First-principles data

DFT-PBEsol gives GaV₂C (R3̄m, rhombohedral) a formation energy of -0.53 eV per atom.
PET-OMAD-S (machine-learned potential) gives B₃AlAsSb₃ (R3m, rhombohedral) a formation energy of 0.35 eV per atom.
DFT-r2SCAN predicts that MgAgPdPt (Pmmm, orthorhombic) has a formation energy of -0.46 eV per atom.
mBEEF gives Ru₃Pt (Pm3̄m, cubic) a formation energy of 0.02 eV per atom.
DFT-r2SCAN gives ZrGa2 (P6/mmm) a formation energy of -0.57 eV per atom.
PET-OMat-S (machine-learned potential) gives Ga₅RuSc (P4/mmm, tetragonal) a formation energy of -0.44 eV per atom.
r²SCAN+rVV10 gives AuGeSb (P2₁3, cubic) (remark: doubtful: it includes the strain energy of another functional's geometry) a formation energy of 0.00 eV per atom.
DFT-HSE06 predicts that W₃TiB₄ (Pmm2, orthorhombic) (remark: doubtful: it includes the strain energy of another functional's geometry) has a formation energy of -0.63 eV per atom.
mBEEF predicts that cesium hexachloroantimonate(V) (R3̄, rhombohedral) has a formation energy of -1.29 eV per atom.
DFT (LDA) gives LaMg (P4/nmm, tetragonal) a formation energy of -0.02 eV per atom. In the lab, LaMg (ζ) shows a formation enthalpy of -18 kJ/mol, or -0.0933 eV/atom.
DFT-HSE06 predicts that TiW₂Ta₂ (C2/m, monoclinic) has a formation energy of 0.00 eV per atom.
DFT-HSE06 gives InHfSb (P4/nmm) a formation energy of -0.29 eV per atom.
DFT-HSE06 gives In₂Ba (Fd3̄m, cubic) (remark: doubtful: it includes the strain energy of another functional's geometry) a formation energy of -0.51 eV per atom.
rVV10 gives H₂AlCl₅ (P1, triclinic) a formation energy of -1.13 eV per atom.
MACE-MPA-0 (machine-learned potential) predicts that PbZnSnTe3 (Imm2) has a formation energy of -0.28 eV per atom.
PET-MAD-S 1.6 (machine-learned potential) predicts that ThLiNTe (R3̄m, rhombohedral) has a formation energy of -1.67 eV per atom.
rev-vdW-DF2 predicts that ordered Sr₂AsCl₀.₅Br₀.₅ (P2/m, monoclinic) has a formation energy of -1.73 eV per atom.
PET-OMat-S (machine-learned potential) gives ordered AlP₀.₄As₀.₄Sb₀.₂ (I4̄m2, tetragonal) a formation energy of -0.44 eV per atom.
N12 gives CdNa₂SiSe₄ (I4̄2m, tetragonal) a formation energy of -0.71 eV per atom.
SevenNet-0 (machine-learned potential) gives ScAcNa₂Se₄ (P2/m, monoclinic) a formation energy of -1.63 eV per atom.
DFT-PBEsol predicts that Al₆N₂P₂SbAs (P1, triclinic) has a formation energy of -0.55 eV per atom.
DFT-HSE06 predicts that B₄PAsSb₂ (R3m, rhombohedral) has a formation energy of 0.12 eV per atom.
DFT-HSE06 predicts that ordered In₀.₅Ga₁.₅NAs (R3m, rhombohedral) (remark: doubtful: it includes the strain energy of another functional's geometry) has a formation energy of 0.06 eV per atom.
TM gives Sr2AgSb (R-3m) a formation energy of -0.66 eV per atom.
DFT-r2SCAN gives KLiSe (Pnma) a formation energy of -1.37 eV per atom.
DFT (LDA) predicts that Nb₃SeTe₈ (C2/m, monoclinic) (remark: doubtful: it includes the strain energy of another functional's geometry) has a formation energy of -0.24 eV per atom.
WC predicts that TiTaNb2C2 (P3m1) (remark: doubtful: it includes the strain energy of another functional's geometry) has a formation energy of -0.59 eV per atom.
SevenNet-l3i5 (machine-learned potential) predicts that Ta₈SiC₃ (P3̄m1, trigonal) has a formation energy of -0.39 eV per atom.
SevenNet-l3i5 (machine-learned potential) gives SnSrP₂O₈ (P3̄, trigonal) a formation energy of -2.33 eV per atom.
SOGGA predicts that MgCdO2 (R3m) has a formation energy of -1.74 eV per atom.
DFT-r2SCAN predicts that CaRbH₂F (P4/mmm, tetragonal) has a formation energy of -1.57 eV per atom.
MS0 gives PtHfSr (P4/nmm, tetragonal) a formation energy of -0.78 eV per atom.